Calculated properties

(11-1)-oriented RbSbO2 surface in C2/c, monoclinic, top layer O, then Sb
functional: DFT (r2SCAN)
surface energy: 0.35 J/m²

(110)-oriented SrTiO3 surface in P4mm, tetragonal, top layer a half layer of O, then SrTiO
functional: DFT (r2SCAN)
surface energy: 1.23 J/m²

(0001)-oriented GaRhO3 surface in R-3, rhombohedral, top layer Ga, then 3 O
functional: DFT (r2SCAN)
surface energy: 1.09 J/m²

Sr2Sb2O2S3 in C2/m, (20-1) surface, ending in S over Sb
functional: DFT (r2SCAN)
surface energy: 0.34 J/m²

(0001)-oriented Sc4RuCu2Ga surface in R-3m, rhombohedral, top layer a half layer of Ga, then Sc
functional: DFT (r2SCAN)
surface energy: 1.68 J/m²

(10-10)-oriented 8H-SiC surface, top layer a half layer of Si2C2, then Si3C3
functional: DFT (r2SCAN)
surface energy: 3.68 J/m²
experiment: SiC (hexagonal, P63mc): mean surface energy 3 J/m²

(121)-oriented CaSnO3 surface in Imma, orthorhombic, top layer 2 O, then O
functional: DFT (r2SCAN)
surface energy: 1.35 J/m²

CeAg2Ge2 in I4/mmm, (001) surface, ending in half a plane of Ag over Ge
functional: DFT (r2SCAN)
surface energy: 1.04 J/m²

Ni7PtSi8 in P-1, (-111) surface, ending in 2 Si over 2 Ni and Ni2Si2
functional: DFT (r2SCAN)
surface energy: 1.67 J/m²

(11-22)-oriented SrAgGa surface in P-6m2, hexagonal, top layer a half layer of SrAgGa, then SrAgGa
functional: DFT (r2SCAN)
surface energy: 0.73 J/m²

YAM (Y4Al2O9), (011) slab, top layer O, then O and Al
functional: DFT (r2SCAN)
surface energy: 1.36 J/m²

Ga4SnSb2Se in I-42m, (101) surface, ending in half a plane of Sn over Ga
functional: r²SCAN+rVV10
surface energy: 0.79 J/m²

(100)-oriented ZnB3O4(OH)3 surface in P2_1/c, monoclinic, top layer O, then BH
functional: DFT (r2SCAN)
surface energy: 0.38 J/m²

(101)-oriented PrPtAl surface in Pnma, orthorhombic, top layer Pr, then Pt
functional: DFT (r2SCAN)
surface energy: 1.05 J/m²

(001)-oriented Sc2Mg2CuAu2Zn surface in P-4m2, tetragonal, top layer a half layer of AuZn, then ScMg
functional: DFT (r2SCAN)
surface energy: 1.49 J/m²

Ba2IrPtZn6 in Fm-3m, (111) surface, ending in half a plane of Pt over BaZn3
functional: DFT (r2SCAN)
surface energy: 0.98 J/m²